Calculated properties

[DFT (r2SCAN)] NiAl (nickel monoaluminide) (C2/m, no. 12): resistivity–mean free path product along the worst axis = 17.3 ×10⁻¹⁶ Ω m²
[DFT (r2SCAN)] Rh2Sc7Se2 (Imm2, no. 44): dip position in the reflection spectrum = 470 nm, reflectance at the dip = 33 %
[r²SCAN+rVV10] SrSbAs (Cm): intraband plasma frequency = 1.01 eV, rms band velocity at the Fermi level = 2.56 ×10⁵ m/s, ρλ = 145 ×10⁻¹⁶ Ω m², ħω_p,min = 0.85 eV, maximum plasma frequency = 1.26 eV, ρλ product along the best axis = 108 ×10⁻¹⁶ Ω m²
[DFT (r2SCAN)] SnNi2Tb2 (P4/mbm, no. 127): single-crystal elastic constant C11 = 139 GPa, single-crystal elastic constant C12 = 65.5 GPa, single-crystal elastic constant C13 = 77.7 GPa, single-crystal elastic constant C33 = 118 GPa, single-crystal elastic constant C44 = 46.3 GPa, single-crystal elastic constant C66 = 42.3 GPa
[DFT (r2SCAN)] MoHfP (P-62m, no. 189): reflectance at 450 nm = 52 %, reflectance at 550 nm = 52 %, reflectance at 633 nm = 49 %, reflectance at 650 nm = 49 %
[DFT (r2SCAN)] Cu3PdLa3 (Imm2, no. 44): formation enthalpy = -0.33 eV/atom
[DFT (r2SCAN)] Au2PdO4 (P4/ncc, no. 130): single-crystal elastic constant C11 = 205 GPa, single-crystal elastic constant C12 = 158 GPa, single-crystal elastic constant C13 = 111 GPa, single-crystal elastic constant C33 = 259 GPa, single-crystal elastic constant C44 = 37.8 GPa, single-crystal elastic constant C66 = 62.3 GPa
[DFT (r2SCAN)] Cu6TeSe2 (C2/c, no. 15): calculated minimum direct band gap with spin-orbit coupling = 0.47 eV
[r²SCAN+rVV10] RbSrSbCl6 (P312): normalized first moment of the occupied Cl 3p projected density of states about the VBM = -2.07 eV
[DFT (r2SCAN)] Mn24Al5 (I-43m): V/N = 13.5 A^3/atom
[r²SCAN+U+rVV10] Fe2CaRbBr8 (P-1, no. 2): average Bader volume of Rb = 31.9 Å³, average Bader volume of Ca = 13.8 Å³, average Bader volume of Fe = 13.5 Å³, average Bader volume of Br = 39.6 Å³
[hybrid DFT (HSE06)] CuCrP2O8 (P2_1/m, no. 11): calculated bandgap = 0.65 eV
[r²SCAN+rVV10] NaLiHfCl6 (P-31c): electric field gradient Vzz at Na = -0.071 ×10²¹ V/m², Na-site field-gradient asymmetry parameter = 0.00, magnitude of e²qQ/h at the Na site = 0.178 MHz, highest NQR transition frequency for Na = 0.089 MHz, electric field gradient Vzz at Li = -0.007 ×10²¹ V/m², Li-site field-gradient asymmetry parameter = 0.00
[DFT (r2SCAN)] ReO3-type molybdenum trioxide (Pm-3m, no. 221): B/G = 1.87, longitudinal sound velocity = 9.51 km s⁻¹, shear-wave speed cs = 5.31 km s⁻¹, average acoustic velocity = 5.91 km s⁻¹, θ_Debye = 737 K, theoretical minimum κL = 2.0 W/(m K); vs expt.: MoO3 (Pnma): Debye temperature 340 K (calorimetric, specific heat)
[hybrid DFT (HSE06)] K2Na2P4O12·2H2O (P-1, no. 2): calculated minimum direct band gap = 7.38 eV, calculated E_gap with SO coupling = 7.33 eV
[hybrid DFT (HSE06)] Ir2CuBa4O9 (P1, no. 1): calculated minimum direct band gap = 1.51 eV, calculated E_gap with SO coupling = 1.60 eV
[DFT (r2SCAN)] Bi2Ni3S2 (R-3m, no. 166): electronic density of states at the Fermi level N(EF) = 0.41 per eV per atom
[r²SCAN+rVV10] SnLaOTe2 (P4/nmm, no. 129): reflectance at 450 nm = 28 %, reflectance at 550 nm = 41 %, reflectance at 633 nm = 31 %, reflectance at 650 nm = 30 %
[DFT (r2SCAN)] Ag2RbCs2F7 (I4/mmm, no. 139): intraband plasma frequency = 2.20 eV, rms band velocity at the Fermi level = 4.06 ×10⁵ m/s, ρλ = 41.7 ×10⁻¹⁶ Ω m², ħω_p,min = 0.06 eV, maximum plasma frequency = 2.69 eV, ρλ product along the best axis = 27.8 ×10⁻¹⁶ Ω m²
[r²SCAN+U shifted to the HSE06 gap] FeAsO4 (ferric arsenate) (P3_121, no. 152): E_onset (direct absorption, α = 1/μm) = 4.49 eV, calculated optical absorption onset relative to Eg = 0.04 eV, E_onset (direct absorption, α = 10/μm) = 4.74 eV, direct-transition absorption coefficient α(589 nm) = 0.00 per μm, η_max of an ideal 0.5 μm thick solar cell (direct transitions only) = 0.0 %
[r²SCAN + spin-orbit coupling] MgLiSeI (R3m, no. 160): r2SCAN+SOC band gap = 3.53 eV
[DFT (r2SCAN)] GaAu2Pd6 (P4_2/mnm, no. 136): formation enthalpy = -0.24 eV/atom
[DFT (r2SCAN)] Ba2Zn3InGa4 (P-4m2): average Bader volume of Ba = 26.4 Å³, average Bader volume of Zn = 19.9 Å³, average Bader volume of In = 25.0 Å³, average Bader volume of Ga = 22.7 Å³
[DFT (r2SCAN)] Si2BAs (I-42d, no. 122): electric field gradient Vzz at As = -1.66 ×10²¹ V/m², As-site field-gradient asymmetry parameter = 0.00, magnitude of e²qQ/h at the As site = 12.5 MHz, highest NQR transition frequency for As = 6.23 MHz